Simulation summary

scalar-relativistic LDA gives an isolated system of one neutral boron atom and one neutral nitrogen atom (lowest state found, head-on (180° c.m. scattering), c.m. energies) (remark: not checked against measurements) a classical turning point at 1000 eV of 0.1884 Å and a classical turning point at 3000 eV of 0.0969 Å.

scalar-relativistic MP2 gives an isolated system of one neutral lanthanum atom and one neutral tungsten atom (lowest state found, head-on (180° c.m. scattering), c.m. energies) (remark: not checked against measurements) a classical turning point at 1000 eV of 0.758 Å.

scalar-relativistic Hartree-Fock gives an isolated system of one neutral cadmium atom and one neutral antimony atom (lowest state found, head-on (180° c.m. scattering), c.m. energies) (remark: not checked against measurements) a classical turning point at 1 eV of 2.447 Å, a classical turning point at 3 eV of 2.176 Å, a classical turning point at 10 eV of 1.837 Å, a classical turning point at 30 eV of 1.540 Å, a classical turning point at 100 eV of 1.245 Å and a classical turning point at 300 eV of 0.993 Å.

scalar-relativistic MP2 gives an isolated system of one neutral yttrium atom and one neutral tin atom (lowest state found, head-on (180° c.m. scattering), c.m. energies) (remark: not checked against measurements) a classical turning point at 1000 eV of 0.696 Å and a classical turning point at 3000 eV of 0.4903 Å.

scalar-relativistic LDA predicts that an isolated system of one neutral krypton atom and one neutral zirconium atom (lowest state found, head-on (180° c.m. scattering), c.m. energies) (remark: not checked against measurements) has a classical turning point at 1000 eV of 0.632 Å and a classical turning point at 3000 eV of 0.4536 Å.

scalar-relativistic CCSD(T) gives an isolated pair of neutral Tc and Ir atoms (lowest electronic state found, head-on collision, by centre-of-mass energy) (remark: not checked against measurements; lacks spin-orbit coupling, which matters here; less sure, as one determinant describes the pair poorly) a classical turning point at 1 eV of 1.714 Å and a classical turning point at 3 eV of 1.663 Å.

scalar-relativistic Hartree-Fock predicts that an isolated system of one neutral silicon atom and one neutral gold atom (lowest state found, head-on (180° c.m. scattering), c.m. energies) (remark: not checked against measurements) has a classical turning point at 1 eV of 1.853 Å, a classical turning point at 3 eV of 1.746 Å, a classical turning point at 10 eV of 1.543 Å, a classical turning point at 30 eV of 1.315 Å, a classical turning point at 100 eV of 1.053 Å and a classical turning point at 300 eV of 0.820 Å.

scalar-relativistic MP2 predicts that an isolated system of one neutral vanadium atom and one neutral tellurium atom (lowest state found, head-on (180° c.m. scattering), c.m. energies) (remark: not checked against measurements) has a classical turning point at 1000 eV of 0.613 Å and a classical turning point at 3000 eV of 0.4309 Å.